Q: What does HSE06+D3 give for ordered ReS0.5Te1.5 [P-1]?
A: The calculated smallest direct gap is 1.231 eV and the hole mass (harmonic mean over directions) is 0.488 m_e.

Task: estimate the PBEsol result for the rubidium triiodide(001) surface [Pnma] (film thickness 14.7 Å).
Answer: surface energy 0.10 J/m2

Q: What does HSE06 give for the intermetallic TiV2Mn(010) surface [Immm] (film thickness 12.4 Å)?
A: The work function is 4.74 eV.

Q: What does r²SCAN give for the intermetallic TiMnIrZn(110) surface [F-43m] (film thickness 8.5 Å) (remark: doubtful)?
A: The surface energy is 1.81 J/m2.

Task: estimate the LDA result for a neutral selenium vacancy (site 2 of 2) in a sheet of Zr3Se4Te2 (27 atoms/cell).
Answer: work function 5.00 eV

Q: What does r²SCAN give for intermetallic IrRh3 [Pmmm]?
A: The calculated band gap is 0.00 eV.

Task: estimate the vdW-DF2 result for ordered CaNbSn0.75Ge0.25 [Amm2] (remark: doubtful: it includes the strain energy of another functional's geometry).
Answer: energy of formation -0.26 eV/atom

Q: What does r²SCAN give for a neutral Sb vacancy in La6SnSb [P4/mmm] (32-atom cell)?
A: The mean outward shift of the defect site's first shell of neighbours is 0.101 Å and the largest shift of a host atom is 0.127 Å.

Q: What does LDA give for a substitutional bismuth impurity at the cadmium site (site 5 of 6) in MgCd6Se3Te4 [R3m] (substitution level 1/18)?
A: The calculated widest gap near the Fermi level is 0.371 eV and the calculated gap between filled and empty levels is 0.000 eV.

Task: estimate the r2SCAN+SOC result for Au2Ag3 [C2/m].
Answer: density of states within about 0.2 eV of the Fermi level 0.254 states/eV per atom

Task: estimate the HSE06 result for a neutral Au-on-Al antisite (site 2 of 3) in Sr2MgAu3Al4 [P-4m2] (30-atom cell, from the pure elements) (remark: doubtful: it includes the strain energy of another functional's geometry).
Answer: defect formation energy 0.60 eV

Task: estimate the HSE06 result for Cl substituting for Te (next to 1 Pt and 2 V) in a sheet of PtV2Te6 (1 in 18).
Answer: substitution energy -1.19 eV